Calculated properties

PET-OMat-S (machine-learned potential) predicts that a (0001) slab of rhombohedral V2O3 (t_film = 9.6 Å) has an E_surf of 1.32 J/m2. PET-MAD-S 1.6 (machine-learned potential) predicts that a (11-20) slab of Hg3S2Te (space group P3m1) (t_film = 4.4 Å) has an E_surf of 0.14 J/m2. GGA-PBEsol gives a (10-10) slab of Sn3STe2 (space group P-3m1) (t_film = 3.7 Å) an E_surf of 0.54 J/m2. PET-MAD-S 1.6 (machine-learned potential) predicts that a (010) slab of Hf2TiN3 (space group Immm) (t_film = 4.5 Å) has an E_surf of 1.51 J/m2. GGA-PBE gives a (110) slab of CsCl-type CoAl (t_film = 6.0 Å) (remark: doubtful: it includes the strain energy of another functional's geometry) an E_surf of 2.17 J/m2. GGA-PBEsol predicts that a (100) slab of Ti2SeS (space group Imm2) (t_film = 9.9 Å) has an E_surf of 1.69 J/m2. GGA-PBE predicts that the (11-20) surface of wurtzite InN (space group P63mc) (3.5 Å film) (remark: doubtful: it includes the strain energy of another functional's geometry) has an E_surf of 1.12 J/m2. rSCAN predicts that a (110) slab of MoNi (space group P4/mmm) (t_film = 5.5 Å) (remark: doubtful: it includes the strain energy of another functional's geometry) has an E_surf of 2.82 J/m2. PET-OMAD-S+D3(BJ) (machine-learned potential) gives the (010) surface of Lu2Sc3N5 (space group Immm) (4.6 Å film) an E_surf of 1.76 J/m2. MEAM (force field) predicts that a (001) slab of Ni2Cu3 (space group C2/m) (t_film = 4.0 Å) has an E_surf of 1.80 J/m2. SevenNet-0+D3(BJ) (machine-learned potential) predicts that a (100) slab of BPS4 (space group I-4) (t_film = 7.9 Å) has an E_surf of 0.57 J/m2. LDA gives a (11-20) slab of GaAlNP (space group P3m1) (t_film = 8.7 Å) (remark: doubtful: it includes the strain energy of another functional's geometry) an E_surf of 0.58 J/m2. optB88-vdW gives a (110) slab of B2 FeRh (t_film = 10.6 Å) (remark: doubtful: it includes the strain energy of another functional's geometry) an E_surf of 2.21 J/m2. GGA-PBE predicts that a (010) slab of TiGeSi (space group P21/c) (t_film = 4.9 Å) (remark: doubtful: it includes the strain energy of another functional's geometry) has an E_surf of 1.66 J/m2. PET-MAD-S 1.6 (machine-learned potential) gives a (100) slab of TiMoN (space group I-4m2) (t_film = 4.2 Å) an E_surf of 2.10 J/m2. GGA-PBE gives the (10-10) surface of CaCdPb (space group P-62m) (20.0 Å film) (remark: doubtful: it includes the strain energy of another functional's geometry) an E_surf of 0.73 J/m2.